Compound	Symmetry	System	Theory	Calculated electronic band gap [eV]
Be2SeTe	I-42d	-	HSE06	2.97
Ga3BP4	P-4m2	+1.5% biaxial strain in the (001) plane	r²SCAN	0.89